Formula, Case, Functional, Remark, Result
clean α-Al2O3(1-102) surface, "ordered monolayer of the carboxylic acid C9H18O2 (R-COOH → RCOO* + H*, R = octyl, H* on a surface anion), 2.74 × 10¹⁴ molecules/cm², 2 per cell", rev-vdW-DF2, -, number of gauche bonds in the tails 0 per cell; mean number of bonds to the surface 2 per molecule; mean bond length from the molecule's O to the surface's Al 1.90 Å
unmodified tungsten (110), "ordered monolayer of the phosphonic acid C18H39O3P (R-PO(OH)2 → RPO3H* + ½ H2, R = octadecyl), 3.54 × 10¹⁴ molecules/cm², 1 per cell", rev-vdW-DF2, -, number of gauche bonds in the tails 0 per cell; mean number of bonds to the surface 2 per molecule; mean bond length from the molecule's O to the surface's W 2.15 Å
"Si(111), with one OH on each top Si atom", "ordered monolayer of the aminosilane C22H49NSi (O-H* + R-SiMe2(NMe2) → O-SiMe2R* + HNMe2, R = octadecyl), 3.13 × 10¹⁴ molecules/cm², 2 per cell", rev-vdW-DF2, -, number of gauche bonds in the tails 0 per cell; mean number of bonds to the surface 1 per molecule; mean bond length from the molecule's Si to the surface's O 1.69 Å
bare monoclinic HfO2(001), "ordered monolayer of the thiol C11H22S (R-SH → RS* + H*, R = undec-10-enyl, H* on a surface anion), 2.53 molecules per nm², 2 per cell", rev-vdW-DF2, includes a rearrangement of the surface, number of gauche bonds in the tails 0 per cell; mean number of bonds to the surface 1 per molecule; mean bond length from the molecule's S to the surface's Hf 2.49 Å
unmodified titanium (0001), "ordered monolayer of the amine C8H19N (R-NH2 → RNH2*, R = octyl), 4.49 × 10¹⁴ molecules/cm², 1 per cell", rev-vdW-DF2, "r2SCAN+rVV10's magnetism here may be an artefact; without spin, though the layer may be magnetic", number of gauche bonds in the tails 0 per cell; mean number of bonds to the surface 1 per molecule; bond length from the molecule's N to the surface's Ti 2.24 Å
unmodified ruthenium (0001), "ordered monolayer of the amine C18H39N (R-NH2 → RNH2*, R = octadecyl), 5.29 × 10¹⁴ molecules/cm², 1 per cell", rev-vdW-DF2, -, number of gauche bonds in the tails 0 per cell; mean number of bonds to the surface 1 per molecule; bond length from the molecule's N to the surface's Ru 2.23 Å
"bare tetragonal SrTiO3(001), SrO-ended", "ordered monolayer of the sulfonic acid C12H26O3S (R-SO3H → RSO3* + H*, R = dodecyl, H* on a surface anion), 4.95 × 10¹⁴ molecules/cm², 3 per cell", rev-vdW-DF2, -, number of gauche bonds in the tails 0 per cell; mean number of bonds to the surface 4 per molecule; mean bond length from the molecule's O to the surface's Sr 2.74 Å
bare TiC(100), "ordered monolayer of the amine C4H11N (R-NH2 → RNH2*, R = butyl), 3.57 molecules per nm², 1 per cell", rev-vdW-DF2, -, number of gauche bonds in the tails 0 per cell; mean number of bonds to the surface 1 per molecule; bond length from the molecule's N to the surface's Ti 2.34 Å